1. tetragonal SrNbIr2Al (I-4m2, tetragonal), neutral aluminum-on-niobium antisite defect (AlNb), 25-atom cell, from the pure elements: BLYP (remark: doubtful: it includes the strain energy of another functional's geometry) defect formation energy -0.99 eV
2. monoclinic ordered In0.5Ga0.5Se0.875Te0.125 (Pm, monoclinic), neutral interstitial oxygen (O(i)), 32-atom cell, from the pure elements: r2SCAN+D3(BJ)-ATM defect formation energy -2.32 eV
3. tetragonal Mg2Rh2Zn (P4/mbm, tetragonal), neutral magnesium-on-zinc antisite defect (MgZn), 40-atom cell, from the pure elements: DFT (LDA) (remark: doubtful: it includes the strain energy of another functional's geometry) defect formation energy 0.13 eV
4. HfTaNbC3 (P4mm), neutral C vacancy (next to 1 Hf, 4 Nb and 1 Ta), 48-atom cell, from the pure elements: MS-PBEl (remark: doubtful: it includes the strain energy of another functional's geometry) defect formation energy 0.39 eV
5. trigonal K2PdF6 (P-3m1, trigonal), neutral potassium vacancy (VK), 27-atom cell, from the pure elements: DFT (r2SCAN) defect formation energy 6.88 eV
6. tetragonal CsRbK2OI2 (I4mm, tetragonal), neutral rubidium vacancy (VRb), 35-atom cell, from the pure elements: SevenNet-0 (machine-learned potential) defect formation energy 1.69 eV
7. triclinic ordered Hf0.6Zr0.4S1.2Te0.8 (P1, triclinic), neutral sulfur vacancy (VS) (site 4 of 6), 30-atom cell, from the pure elements: BEEF-vdW (remark: doubtful: it includes the strain energy of another functional's geometry) defect formation energy 3.53 eV
8. tetragonal TiNi6Ge (P4/mmm, tetragonal), neutral germanium-on-titanium antisite defect (GeTi), 32-atom cell, from the pure elements: r2SCAN+rVV10 defect formation energy 1.02 eV
9. rhombohedral InCrO3 (R-3, rhombohedral), neutral interstitial hydrogen (H(i)), 40-atom cell, from the pure elements: DFT (r2SCAN) defect formation energy 1.89 eV
10. tetragonal Ca2Pt3CuGa4 (P-4m2, tetragonal), neutral calcium-on-platinum antisite defect (CaPt) (4-fold site), 30-atom cell, from the pure elements: PET-OMat-S (machine-learned potential) defect formation energy 2.41 eV
11. ZrVO4 (C2/m), neutral O vacancy (site 1 of 4), 36-atom cell, from the pure elements: r2SCAN+rVV10 (remark: doubtful: it includes the strain energy of another functional's geometry) defect formation energy 5.88 eV
12. ZrSHBr, neutral sulfur-on-bromine antisite defect (SBr) in a sheet, 48-atom cell, from the pure elements: hybrid DFT (HSE06) (remark: doubtful: it includes the strain energy of another functional's geometry) defect formation energy 1.36 eV
13. SrHfCu4Al2 (P-6m2), neutral Hf-on-Cu antisite (11-fold site), 32-atom cell, from the pure elements: SevenNet-l3i5 (machine-learned potential) defect formation energy 1.46 eV
14. Pd8Zn2P (P4/mmm), neutral Pd-on-Zn antisite, 44-atom cell, from the pure elements: hybrid DFT (HSE06) (remark: doubtful: it includes the strain energy of another functional's geometry) defect formation energy 1.33 eV
15. trigonal Bi2Sb4S2Te7 (P3m1, trigonal), neutral bismuth vacancy (VBi) (next to 6 Te), 45-atom cell, from the pure elements: DFT (LDA) (remark: doubtful: it includes the strain energy of another functional's geometry) defect formation energy 2.79 eV
16. orthorhombic FeCl4 (Cmmm, orthorhombic), neutral chlorine vacancy (VCl) (1-fold site), 40-atom cell, Fe-rich: r2SCAN+rVV10 (remark: doubtful: it includes the strain energy of another functional's geometry) defect formation energy -1.16 eV
17. trigonal Mg3IrZn8 (P3m1, trigonal), neutral zinc-on-magnesium antisite defect (ZnMg) (next to 3 Ir, 1 Mg and 12 Zn), 36-atom cell, from the pure elements: DFT-PBEsol defect formation energy 0.87 eV
18. trigonal HfZr2S4Se2 (P-3m1, trigonal), neutral selenium-on-sulfur antisite defect (SeS) (next to 3 Zr), 36-atom cell, from the pure elements: DFT (r2SCAN) (remark: doubtful: it includes the strain energy of another functional's geometry) defect formation energy 0.44 eV
19. monoclinic ordered Ta0.125Nb0.875As0.375P0.625 (C2, monoclinic), neutral niobium vacancy (VNb) (site 1 of 4), 32-atom cell, from the pure elements: r2SCAN+SOC defect formation energy 4.28 eV
20. tetragonal ordered Mg0.25Cd0.5Zn0.25Se (P-42m, tetragonal), neutral native cadmium interstitial (Cd(i)), 32-atom cell, from the pure elements: WC (remark: doubtful: it includes the strain energy of another functional's geometry) defect formation energy 2.23 eV
21. orthorhombic Au5Ag4In2 (Pbam, orthorhombic), neutral gold vacancy (VAu) (next to 8 Ag and 4 Au), 44-atom cell, from the pure elements: r2SCAN+D3(BJ) defect formation energy 0.82 eV
22. InCrS3, neutral chromium-on-indium antisite defect (CrIn) in a sheet, 20-atom cell, from the pure elements: hybrid DFT (HSE06) defect formation energy -0.39 eV
23. hexagonal HfZrSnN (P-6m2, hexagonal), neutral native zirconium interstitial (Zr(i)), 32-atom cell, from the pure elements: DFT (r2SCAN) defect formation energy 5.55 eV
24. trigonal CoAu2CuSn4 (P3m1, trigonal), neutral gold vacancy (VAu) (next to 1 Au, 1 Cu and 6 Sn), 32-atom cell, from the pure elements: hybrid DFT (HSE06) (remark: doubtful: it includes the strain energy of another functional's geometry) defect formation energy 0.80 eV
25. cubic PtGaSi (F-43m, cubic), neutral gallium vacancy (VGa), 48-atom cell, from the pure elements: DFT-PBEsol (remark: doubtful) defect formation energy 1.55 eV
26. rhombohedral Y2Sc2GaN5 (R3m, rhombohedral), neutral yttrium vacancy (VY) (site 2 of 2), 30-atom cell, from the pure elements: PET-OMat-S+D3(BJ) (machine-learned potential) defect formation energy 8.60 eV
27. rhombohedral Mg2AgO6I (R3, rhombohedral), neutral iodine-on-magnesium antisite defect (IMg) (site 1 of 2), 40-atom cell, from the pure elements: hybrid DFT (HSE06) (remark: doubtful: it includes the strain energy of another functional's geometry) defect formation energy 8.82 eV
28. Mg2STe (R3m), neutral Cu interstitial, 64-atom cell, from the pure elements: DFT (LDA) (remark: doubtful: it includes the strain energy of another functional's geometry) defect formation energy 2.20 eV
29. tetragonal CoNi5S8 (I-4m2, tetragonal), neutral sulfur vacancy (VS) (next to 4 Ni), 28-atom cell, from the pure elements: DFT-PBEsol defect formation energy 1.68 eV
30. hexagonal NbC (P63/mmc, hexagonal), neutral niobium vacancy (VNb) (site 1 of 2), 48-atom cell, Nb-rich: DFT-PBEsol defect formation energy 5.13 eV
31. La2Pt4InSi3 (P-4m2), neutral In-on-Pt antisite (site 2 of 3), 30-atom cell, from the pure elements: BEEF-vdW (remark: doubtful: it includes the strain energy of another functional's geometry) defect formation energy 1.97 eV
32. hexagonal Ta4AuC2P (P-6m2, hexagonal), neutral gold vacancy (VAu), 32-atom cell, from the pure elements: DFT (r2SCAN) defect formation energy 2.38 eV